First-principles data

| compound | symmetry | theory | cell volume per atom [Å³ per atom] |
|---|---|---|---|
| BaCaBi | P4/nmm | PET-OMat-S (machine-learned potential) | 40.3 |
| tetragonal molybdenum tungsten silicide (Mo5WSi2) | P-4m2, tetragonal | PET-OMat-S (machine-learned potential) | 14.8 |